Computed values

According to TASK on r2SCAN geometries, heavily doped InAs (F-43m) with 3.12% substitution of In by Zr ([Zr] = 5.6×10²⁰ cm⁻³) (periodic array of neutral dopants, at the undoped r2SCAN+rVV10 lattice, site symmetry 222, no spin-orbit coupling) (remark: not checked against measurements; another form is close in energy, and other methods may prefer it; dopant states pin the Fermi level, so the carrier count is an estimate) has a mean energy of the 2nd-lowest spin-majority Zr d-like level in the CB above the VB edge of 1.85 eV, a lower band edge of the next-to-lowest majority-spin Zr d level inside the conduction band, above E_V of 1.79 eV, a top of the second-lowest spin-majority Zr d sub-band lying in the conduction band relative to the valence band maximum of 1.90 eV, an occupancy of the second-lowest spin-majority Zr d band inside the conduction band of 0.0 % and a localisation on Zr of the next-to-lowest majority-spin Zr d level in the conduction band of 63 %.